HfF4(100), reaction Hf(SCH3)4* → Hf vacancy + Hf(SCH3)4(g) at a top Hf atom (originally bonded to 6 F), 1.52 nm² cell by HSE06-D3(BJ)//r2SCAN+rVV10 (remark: not checked against measurements; a state may be metastable) -> desorption energy of the etch product 3.75 eV
α-PdCl2(110), reaction Pd(OCH3)* + Cl* → Pd vacancy + PdCl(OCH3)(g) at a top Pd atom (originally bonded to 4 Cl), in-plane supercell area: 1.55 nm2 by rev-vdW-DF2//r2SCAN+rVV10 (remark: not checked against measurements) -> desorption energy of the etch product 4.50 eV
fluorinated α-Al2O3(0001), with 15.3 F per nm², reaction Al(CH3COO)2* + F* → Al vacancy + AlF(CH3COO)2(g) at a top Al atom (originally bonded to 3 O and 3 F), 1.37 nm² cell by HSE06-D3(BJ)//r2SCAN+rVV10 (remark: not checked against measurements) -> desorption energy of the etch product 2.79 eV
CuBr(110) surface, reaction Cu(CO)* + Br* → Cu vacancy + CuBr(CO)(g) at a top Cu atom (originally bonded to 3 Br), in-plane supercell area: 1.78 nm2 by RPBE//r2SCAN+rVV10 (remark: not checked against measurements; the whole slab distorted, so it may not be the real surface) -> desorption energy of the etch product 0.33 eV
ZrF4 in amorphous form, reaction ZrI2* + 2 F* → Zr vacancy + ZrF2I2(g) at a top Zr atom (originally bonded to 6 F), in-plane supercell area: 1.39 nm2 by ωB97M-V//r2SCAN+rVV10 (remark: not checked against measurements; one site of one small amorphous model) -> desorption energy of the etch product 2.50 eV
CuCl(110) surface, reaction Cu(N2H4)* + Cl* → Cu vacancy + CuCl(N2H4)(g) at a top Cu atom (originally bonded to 3 Cl), in-plane supercell area: 1.60 nm2 by rev-vdW-DF2//r2SCAN+rVV10 (remark: not checked against measurements; the whole slab distorted, so it may not be the real surface) -> desorption energy of the etch product 1.64 eV
(111) crystal plane of beta-phase PbF2, as a surface, reaction Pb(PMe3)2* + 2 F* → Pb vacancy + PbF2(PMe3)2(g) at a top Pb atom (originally bonded to 7 F), in-plane supercell area: 1.35 nm2 by RPBE//r2SCAN+rVV10 (remark: not checked against measurements; a state may be metastable; crowded by its periodic images; the vacancy's form may be peculiar to r2SCAN+rVV10) -> desorption energy of the etch product 1.08 eV
GaF3(01-12) with one added GaF3 unit, reaction Ga(C2H5)2* + F* → GaF(C2H5)2(g) at the added Ga atom (originally bonded to 6 F), 2.01 nm² cell by rev-vdW-DF2//r2SCAN+rVV10 (remark: not checked against measurements) -> desorption energy of the etch product 2.40 eV
β-ZrF4(100) + 1 ZrF4 unit, reaction Zr(OCH3)2* + 2 F* → ZrF2(OCH3)2(g) at the added Zr atom (originally bonded to 6 F), in-plane supercell area: 1.54 nm2 by HSE06-D3(BJ)//r2SCAN+rVV10 (remark: not checked against measurements) -> desorption energy of the etch product 2.27 eV
fluorinated β-Ga2O3(010), with 11.6 F per nm², reaction Ga(NH2)* + 2 F* → Ga vacancy + GaF2(NH2)(g) at a top Ga atom (originally bonded to 3 F and 2 O), 1.37 nm² cell by ωB97M-V//r2SCAN+rVV10 (remark: not checked against measurements; the surface is metastable, as it has a lower form) -> desorption energy of the etch product 5.61 eV
LaCl3(10-10) surface, reaction LaH* + 2 Cl* → La vacancy + LaHCl2(g) at a top La atom (originally bonded to 8 Cl), in-plane supercell area: 1.96 nm2 by HSE06-D3(BJ)//r2SCAN+rVV10 (remark: not checked against measurements) -> desorption energy of the etch product 5.21 eV
fluorinated MgO(111), with 13.1 F per nm², reaction Mg* + 2 F* → Mg vacancy + MgF2(g) at a top Mg atom (originally bonded to 3 O and 3 F), in-plane supercell area: 1.22 nm2 by r2SCAN+rVV10 (remark: not checked against measurements) -> desorption energy of the etch product 7.15 eV
SrF2(111), reaction Sr(py)2* + 2 F* → Sr vacancy + SrF2(py)2(g) (py = pyridine) at a top Sr atom (originally bonded to 7 F), 1.29 nm² cell by rev-vdW-DF2//r2SCAN+rVV10 (remark: not checked against measurements; a state may be metastable; crowded by its periodic images) -> desorption energy of the etch product 5.27 eV
Co(0001) slab with an adatom, reaction Co(hfac)* → Co(hfac)(g) at the added Co atom (originally bonded to 3 Co), in-plane supercell area: 1.31 nm2 by rev-vdW-DF2//r2SCAN+rVV10 (remark: not checked against measurements; a state may be metastable) -> desorption energy of the etch product 3.18 eV
surface site with coordination number 5 on α-AlF3(01-12), reaction Al(OiPr)* + 2 F* → Al vacancy + AlF2(OiPr)(g) at a top Al atom (originally bonded to 5 F), in-plane supercell area: 1.92 nm2 by ωB97M-V//r2SCAN+rVV10 (remark: not checked against measurements) -> desorption energy of the etch product 6.06 eV
fluorinated monoclinic ZrO2(-111), with 18.0 F per nm², reaction Zr(NH2)3* + F* → Zr vacancy + ZrF(NH2)3(g) at a top Zr atom (originally bonded to 6 F; already out on the surface, 6.4 Å from its lattice site), in a rebuilt form of the surface, 1.33 nm² cell by r2SCAN+rVV10 (remark: not checked against measurements; includes a rearrangement of the surface; the surface has many rebuilt forms, and lower ones may exist; the surface is metastable, as it has a lower form) -> desorption energy of the etch product 4.22 eV
BaF2(111) surface, reaction Ba(Me2amd)2* → Ba vacancy + Ba(Me2amd)2(g) (Me2amd = N,N'-dimethylacetamidinate) at a top Ba atom (originally bonded to 7 F), in-plane supercell area: 1.48 nm2 by RPBE//r2SCAN+rVV10 (remark: not checked against measurements) -> desorption energy of the etch product 1.88 eV
fivefold site on the (01-12) surface of CrF3, reaction Cr(hfac)* + 2 F* → Cr vacancy + CrF2(hfac)(g) at a top Cr atom (originally bonded to 5 F), in-plane supercell area: 1.27 nm2 by r2SCAN+rVV10 (remark: not checked against measurements; includes a rearrangement of the surface) -> desorption energy of the etch product 7.20 eV
CuI(110) surface, reaction Cu(PMe3)* + I* → Cu vacancy + CuI(PMe3)(g) at a top Cu atom (originally bonded to 3 I), in-plane supercell area: 1.52 nm2 by RPBE//r2SCAN+rVV10 (remark: not checked against measurements; includes a rearrangement of the surface; the vacancy's form may be peculiar to r2SCAN+rVV10) -> desorption energy of the etch product 0.31 eV
MnCl2(10-14) surface, reaction Mn(Me2amd)* + Cl* → Mn vacancy + MnCl(Me2amd)(g) (Me2amd = N,N'-dimethylacetamidinate) at a top Mn atom (originally bonded to 5 Cl), in-plane supercell area: 1.58 nm2 by rev-vdW-DF2//r2SCAN+rVV10 (remark: not checked against measurements) -> desorption energy of the etch product 2.26 eV
bare bixbyite Y2O3(111) surface, reaction YCl3(CH3CN)* + 3 H* (on O) → Y vacancy holding 3 H + YCl3(CH3CN)(g) at a top Y atom (originally bonded to 5 O), in-plane supercell area: 1.94 nm2 by HSE06-D3(BJ)//r2SCAN+rVV10 (remark: not checked against measurements; a state may be metastable) -> desorption energy of the etch product 6.59 eV
six-coordinated surface site of ScF3(100), reaction Sc(CO)* + 3 F* → Sc vacancy + ScF3(CO)(g) at a top Sc atom (originally bonded to 6 F), in-plane supercell area: 1.62 nm2 by RPBE//r2SCAN+rVV10 (remark: not checked against measurements; a state may be metastable; includes a rearrangement of the surface; the vacancy's form may be peculiar to r2SCAN+rVV10) -> desorption energy of the etch product 3.62 eV
bare r-GeO2(110) (r = rutile), reaction Ge(hfac)4* + 4 H* (on O) → Ge vacancy holding 4 H + Ge(hfac)4(g) at a top Ge atom (originally bonded to 5 O), in-plane supercell area: 1.43 nm2 by r2SCAN+rVV10 (remark: not checked against measurements; a state may be metastable; crowded by its periodic images; sensitive to the slab's thickness) -> desorption energy of the etch product 2.31 eV
SnF4(001) surface, reaction Sn(HCOO)2* + 2 F* → Sn vacancy + SnF2(HCOO)2(g) at a top Sn atom (originally bonded to 6 F), in-plane supercell area: 1.65 nm2 by RPBE//r2SCAN+rVV10 (remark: not checked against measurements) -> desorption energy of the etch product 0.65 eV